Formula	Case	Method	Remark	E_a,app (from the gas-phase reactant) [eV]
reaction Ru(EtCp)(dmpd)* → Ru(dmpd)* + (EtCp)* on Ru(0001)	dmpd: 2,4-dimethylpentadienyl	RPBE//rev-vdW-DF2	a lower path, on which other bonds change too, may exist; DFT didn't follow the whole path; the saddle is mainly another motion than the bond's breaking	1.80